{"compound": "Hf3Rh3Ni2B", "space_group": "P-62m, No. 189", "method": "DFT-PBEsol", "elastic stiffness c33 [GPa]": 312.9, "elastic stiffness c44 [GPa]": 104.6, "Hill-averaged Poisson ratio": 0.297, "longitudinal wave speed cL in a polycrystal [km/s]": 5.239, "speed of sound (shear waves, polycrystal) [km/s]": 2.816, "Debye temperature from elastic wave velocities [K]": 389.2}
{"compound": "BaLaO2Cl", "space_group": "P4mm", "method": "DFT-PBEsol", "elastic stiffness c33 [GPa]": 43.15, "elastic stiffness c44 [GPa]": 4.60, "Hill-averaged Poisson ratio": 0.358}
{"compound": "LaCoGa3", "space_group": "I4mm", "method": "DFT-PBEsol", "elastic stiffness c33 [GPa]": 137.4, "elastic stiffness c44 [GPa]": 40.50, "Drude plasma energy ħω_p averaged over directions [eV]": 4.091, "basal-plane Drude plasma energy ħω_p [eV]": 4.411, "intraband plasma frequency ωp (E ∥ c) [eV]": 3.361, "directionally averaged resistivity–mean free path product [10⁻¹⁶ Ω m²]": 11.53}
{"compound": "RuNiP", "space_group": "P-62m, No. 189", "method": "DFT-PBEsol", "elastic stiffness c33 [GPa]": 380.3, "elastic stiffness c44 [GPa]": 107.4, "Hill-averaged Poisson ratio": 0.390, "longitudinal wave speed cL in a polycrystal [km/s]": 6.188, "speed of sound (shear waves, polycrystal) [km/s]": 2.628, "Debye temperature from elastic wave velocities [K]": 391.9}
{"compound": "Ba3Ti2O6", "space_group": "I4/mmm, No. 139", "method": "DFT-PBEsol", "elastic stiffness c33 [GPa]": 144.3, "elastic stiffness c44 [GPa]": 44.47, "Hill-averaged Poisson ratio": 0.279, "longitudinal wave speed cL in a polycrystal [km/s]": 5.566, "speed of sound (shear waves, polycrystal) [km/s]": 3.082, "Debye temperature from elastic wave velocities [K]": 411.9}
{"compound": "BaMgAl3", "space_group": "I-4m2, No. 119", "method": "DFT-PBEsol", "elastic stiffness c33 [GPa]": 88.08, "elastic stiffness c44 [GPa]": 46.34, "Hill-averaged Poisson ratio": 0.204, "longitudinal wave speed cL in a polycrystal [km/s]": 5.402, "speed of sound (shear waves, polycrystal) [km/s]": 3.292, "Debye temperature from elastic wave velocities [K]": 373.1}
{"compound": "IrNiSi", "space_group": "P42/mmc, No. 131", "method": "DFT-PBEsol", "elastic stiffness c33 [GPa]": 399.1, "elastic stiffness c44 [GPa]": 64.84, "Drude plasma energy ħω_p averaged over directions [eV]": 6.063, "basal-plane Drude plasma energy ħω_p [eV]": 6.375, "intraband plasma frequency ωp (E ∥ c) [eV]": 5.385, "directionally averaged resistivity–mean free path product [10⁻¹⁶ Ω m²]": 10.39}
{"compound": "K2Na2SeTe", "space_group": "P4mm, No. 99", "method": "DFT (LDA)", "elastic stiffness c33 [GPa]": 38.77, "elastic stiffness c44 [GPa]": 11.28, "Hill-averaged Poisson ratio": 0.276, "longitudinal wave speed cL in a polycrystal [km/s]": 3.592, "speed of sound (shear waves, polycrystal) [km/s]": 1.998, "Debye temperature from elastic wave velocities [K]": 214.6}